Computed values

compound; space group; system; theory; remark; electron effective mass [m_e]; experiment
SnWO5; Pmm2; -; PBE; -; 0.50; -
Mg3Zn4S3Se4; Imm2; -1.5% biaxial strain in the (001) plane; PBEsol; -; 0.16; -
CuSO3; P21/m; -; PBEsol+U+D3; doubtful; 0.69; -
Ge3Hf3N8; P-6; -; GLLB-SC; -; 0.34; -
Pb2BiTaO6; Amm2; +1% biaxial strain parallel to (001), zero out-of-plane strain; PBEsol; -; 0.54; -
GeGa2Sb2S7; P3m1; -; rVV10; -; 0.35; -
GaAlP2; P-4m2; -1.6% biaxial strain in the (100) plane; RPBE+D3; -; 0.34; -
beta-Si3N4; P63/m; +2% (0001) biaxial strain; PBEsol; doubtful; 0.82; Si3N4 (amorphous): electron mass 0.5 m_e (film, approximate value)
BiInSe2Te; R3m; -; PBE+D3(BJ); doubtful; 0.20; -
Ga2Al2NP3; Cm; -; PBE; -; 0.20; -
CaCdZn2O4; Amm2; +3% biaxial strain parallel to (010), zero out-of-plane strain; PBEsol; -; 0.19; -
ordered Cd0.5Zn0.5Se; P-4m2; +3% biaxial strain parallel to (001), zero out-of-plane strain; PBEsol; -; 0.06; -